## amorphous GeS2, one triplet O2 molecule, at one cell's bottleneck, centred 2.42 Å from the nearest atom of the undisturbed glass, closest contact O to S 2.94 Å
transition-state theory on r2SCAN+rVV10 results
remark: not checked against measurements; a learned potential made the glass; the search can miss sites where the gas takes an electron or reacts; the top is approximate, as no saddle converged; uncertain by an order of magnitude or more; a real film may be far more permeable
log₁₀ gas permeability in mol·m/(m²·s·Pa), that cell, dilute limit, 25 °C: -21.3
log₁₀ gas permeability in mol·m/(m²·s·Pa), that cell, dilute limit, 200 °C: -18.8
log₁₀ gas permeability in mol·m/(m²·s·Pa), that cell, dilute limit, 400 °C: -17.5